DFT results

formula	space group	system	functional	remark	result
S6Ta2W	Cm	two-dimensional (2D) nanosheet, 2-layer	PBE+D3(BJ)	-	work function φ 5.9 eV
LiS3SbSr	P21/c	cobalt incorporated on the lithium sublattice (Co_Li), 1 in every 4 substituted	AM05	doubtful: it includes the strain energy of another functional's geometry	ΔE_sub 3.1 eV
ordered Zr0.5Ti0.5Si	P21/m	at a (100) biaxial strain of +1%, indices referred to the ordered structure's axes	PBEsol	-	electronic density of states near the Fermi level (within about 0.4 eV) 0.400 states/eV per atom
dhcp Pd	P63/mmc	neutral palladium vacancy (V_Pd) (site 1 of 2), 36-site supercell	PBEsol	doubtful	electronic density of states near the Fermi level (within about 0.4 eV) 1.612 states/eV per atom
HfSSe	P21/m	chlorine incorporated on the sulfur sublattice (Cl_S), 1 in every 8 substituted	LDA	doubtful: it includes the strain energy of another functional's geometry	ΔE_sub -0.3 eV
GaSbSe2Te	Cm	two-dimensional (2D) nanosheet, 2-layer	vdW-DF2	doubtful	electronic density of states near the Fermi level (within about 0.2 eV) 0.140 states/eV per atom
orthorhombic GeMgN2 (100) surface	-	d_slab = 13.9 Å	LDA	-	valence band maximum below the vacuum level 4.9 eV
AlAs3GaIn (010) surface	Imm2	d_slab = 8.2 Å	HSE06@PBE	-	CBM depth below vacuum 3.8 eV
C15 NbCo2	Fd-3m	neutral Co-on-Nb antisite, 24-atom cell	PBE	-	mean outward relaxation of the nearest neighbours around the defect -0.048 Å; largest host-atom relaxation distance 0.198 Å
GeSi2 (001) surface	C2/c	12.9-Å-thick slab passivated with hydrogen	PBE	-	distance between the slab's top and bottom atomic planes, not counting H 10.46 Å; minimum interatomic distance excluding H atoms 2.352 Å
HfMoN2 (11-20) surface	P-6m2	d_slab = 7.3 Å	PBE	-	electronic density of states near the Fermi level (within about 0.2 eV) 0.538 states/eV per atom
CsKO (110) surface	F-43m	d_slab = 7.0 Å	HSE06@PBE	-	CBM depth below vacuum 1.2 eV
B2 AlIr	Pm-3m	neutral antisite iridium on the aluminum sublattice (Ir_Al), 32-site supercell	PBE	-	electronic density of states near the Fermi level (within about 0.4 eV) 0.382 states/eV per atom
GeSiCSn	P3m1	(11-20) surface, 5.6 Å film	PBEsol	-	mean nearest-neighbor separation 2.046 Å; distance between the top and bottom atomic planes of the slab 4.670 Å; shortest interatomic distance d_min 1.771 Å
D022 NbPd3 (100) surface	I4/mmm	d_slab = 7.8 Å	PBEsol	-	work function φ 4.8 eV
ordered Ca3Si0.5Ge0.5O	Imm2	-	SevenNet-0 (machine-learned potential)	-	highest Γ-point phonon frequency of the simulation cell 322.9 cm^-1; Ca3GeO–Ca3SiO mixing energy (Imma endmembers as reference) -2.006 meV per atom